According to rev-vdW-DF2, the reaction CH<sub>2</sub>CCCCH* + O* → CHCCCCH* + OH* on the Mo(110) surface (remark: not checked against measurements) has a reaction energy (each species adsorbed separately) of 0.61 eV.
According to optB88-vdW//r2SCAN+rVV10, the reaction O-H* + Ru(C6H6)(chd) → O-Ru(C6H6)(chd·H)* (Ru(C6H6)(chd) = (benzene)(1,3-cyclohexadiene)ruthenium) at a full inhibitor layer of bis(dimethylamino)dimethylsilane (bound by SiMe2(NMe2)2 + H* → SiC4H12N* + C2H7N; 0.7 per nm²) on SiOCH model surface of methylated a-SiO<sub>2</sub> (2.8 Si-CH<sub>3</sub>/nm², 1.4 OH/nm²) (supercell area of 1.45 nm²) (remark: not checked against measurements; one patch of a glass that a learned potential made; the slab may have a lower form) has a reaction energy (from the separated reactants to the adsorbed products) of -0.48 eV.
According to optB88-vdW//rev-vdW-DF2, side-chain bond scission in cyclo[C(C(C)(CH<sub>3</sub>))CHCC(C)CHCH]* to form cyclo[C(C(C)(CH<sub>2</sub>))CHCC(C)CHCH]* and H* on Ru(10-11) (remark: not checked against measurements) has a reaction energy (each species adsorbed separately) of 0.16 eV.